Formula & Space group & Method & DOS within ~0.2 eV of EF [states/eV per atom] & Spin polarization near the Fermi level [%] & Largest local magnetic moment (spin contribution) [Bohr magnetons] \\
\hline
Fe6IrAl & R-3m & r²SCAN+rVV10 & 0.536 & -33.29 & 2.958 \\